Simulation summary

Crystal	Symmetry	System	Method	Remark	Isotropic HFCC of ²⁹Si [MHz]	²⁹Si anisotropic hyperfine parameter b (with A∥ = a + 2b) [MHz]
c-silicon	-	Sn_Si-Au_Si pair, charge +1, spin 1, about C3v symmetry, nucleus: Si with 4 Si at 2.35 to 2.36 Å, 7.72 Å from the atom with the most spin, mean of 6 alike	DD-PBE0 on HSE06 geometries	the ground state is unsure; the isotropic part lacks core polarization	-2.47	-1.05
4H-silicon carbide	P6₃mc	Ptᵢ, 4H polytype, charge -1, spin 1/2, about C1 symmetry, nucleus: Si with 2 C at 1.81 to 1.85 Å, 1 Pt at 2.13 Å and 2 Si at 2.54 to 2.57 Å, with the most spin	DD-PBE0 on HSE06 geometries	the isotropic part lacks core polarization	-315	-41.1
beta-silicon nitride	P6₃/m	Ti_Si-B_Si pair, charge 0, spin 1/2, about Cs symmetry, nucleus: Si with 4 N at 1.70 to 1.78 Å, 1.78 Å from the atom with the most spin	PBEsol on HSE06 geometries	the isotropic part lacks core polarization	16.0	0.37